Calculated properties

At the DFT-LDA level, the (10-10) surface plane of NiAs-type chromium antimonide (P63/mmc) (7.0 Å thin film) shows a work function φ of 4.96 eV.
According to PET-OMat-S+D3(BJ) (machine-learned potential), Al2GaP3 (P3m1) has a Hill shear modulus of 48.48 GPa, a VRH Young's modulus of 122.4 GPa, a single-crystal elastic constant C11 of 160.1 GPa, a single-crystal elastic constant C12 of 54.51 GPa, a single-crystal elastic constant C13 of 43.58 GPa and a single-crystal elastic constant C33 of 170.3 GPa.
At the PBE+U level, a neutral Cu interstitial defect in diamond cubic tin (32-site supercell) shows a DOS within ~0.4 eV of E_F of 0.153 states/eV per atom.
At the PBE+D3(BJ) level, a P dopant on a Te site (next to 3 Pd) in PtPdTe2 (R3m) (substitution level 1/14) shows a lattice constant a of 3.961 Å, a c of 19.27 Å, an average nearest-neighbor distance at the 3-coordinate dopant site of 2.319 Å and a volumetric strain based on volume per atom of -1.777 %.
According to DFT (PBEsol), a C dopant on a N site in rock-salt hafnium nitride (Fm-3m) (substitution level 1/16) has a lattice constant a of 4.504 Å, an average nearest-neighbor distance at the 6-coordinate dopant site of 2.237 Å and a volumetric strain based on volume per atom of 0.484 %.
According to DFT (PBEsol), the (001) surface plane of CrMoSi2 (P21) (14.1 Å thin film) has a work function φ of 4.09 eV.
At the DFT-LDA level, a two-dimensional crystal of Sn2S3Se (Pm) (thickness of 2 layers) shows an E_vac − E_VBM of 6.52 eV.
At the rVV10 level, Ga4Te2SeS (Cm) shows an average electron effective mass of 0.12 m_0.
At the DFT (PBE) level, a neutral Nb-on-In antisite in Nb6AlIn (Pm-3) (32-atom cell, from the pure elements) (remark: doubtful: it includes the strain energy of another functional's geometry) shows a formation energy of -0.43 eV.
According to PBE+D3, a neutral Al vacancy (5-fold site) in α-Al2S3 (P61) (30-atom cell) has a total spin moment per cell of 1 μ_B and a largest local spin magnetic moment μ_spin of 0.530 μ_B.
According to DFT (PBE), the (0001) surface plane of low quartz (silica) (7.3 Å thin film) has an E_vac − E_VBM of 8.40 eV. In the lab, SiO2 (amorphous) shows an ionisation energy of 9.4 eV.
At the TPSS level, a Cs dopant on a Sr site in Au5Sr (P6/mmm) (dopant: Cs, 25%) shows a DOS within ~0.4 eV of E_F of 0.350 states/eV per atom.
According to rev-vdW-DF2, 2H-tantalum disulfide (P63/mmc) (remark: doubtful) has a DOS within ~0.4 eV of E_F of 0.612 states/eV per atom.
According to DFT (PBE), a neutral vacant Ge site in Ti2SiGe (Pmmm) (32-site supercell) has a DOS within ~0.4 eV of E_F of 0.751 states/eV per atom.
At the DFT-LDA level, In5P3Sb2 (R3m) (remark: doubtful: it includes the strain energy of another functional's geometry) shows a heat of formation of -0.12 eV atom⁻¹.
According to DFT (PBEsol), the (11-20) surface plane of Ba2RbPCl2 (P-6m2) (4.5 Å thin film) has a specific surface energy of 0.36 J/m2.
At the DFT (PBEsol) level, Ge5C (P3m1) shows a DOS within ~0.2 eV of E_F of 0.104 states/eV per atom.
At the DFT (PBEsol) level, the (010) surface plane of CuCdGe (Ima2) (6.3 Å thin film) shows a ⟨d_NN⟩ of 2.563 Å, a slab thickness between the outermost nuclei of 5.077 Å and a minimum interatomic distance of 2.436 Å.
According to DFT (PBE), the (11-20) surface plane of hexagonal close-packed titanium (5.9 Å thin film) has a work function φ of 3.17 eV. As measured, Ti (P63/mmc) has a work function of 4.3 eV (typical literature value).
According to PET-OMat-S+D3(BJ) (machine-learned potential), a Cr dopant on a Mo site (site 1 of 3) in Mo3WS2Se6 (Cm) (substitution level 1/6) has a substitutional energy of 0.70 eV.
At the DFT (PBE) level, In2Sc3N5 (Immm) shows an average volume per atom of 12.1 Å3/atom.
According to GFN1-xTB (tight binding), a Se dopant on a S site (next to 3 Mo) in ZrMoS4 (P-6m2) (substitution level 1/16) (remark: doubtful: it relaxed to a cell whose proportions differ from the given one's by over 8%) has a DOS within ~0.4 eV of E_F of 0.288 states/eV per atom.
At the DFT (r2SCAN) level, a neutral Pt-on-Si antisite defect in PtHfSi (Pnma) (24-site supercell) shows a theoretical gap between the highest occupied and lowest unoccupied levels of 0.000 eV.
According to DFT-LDA, Te substituting for Br in HgBrI (P-4m2) (25% Te) (remark: doubtful: the moment doesn't fit the electron count, so bands are partly filled on this k-mesh) has a total spin moment per cell of 0.787 μ_B and a largest local spin magnetic moment μ_spin of 0.240 μ_B.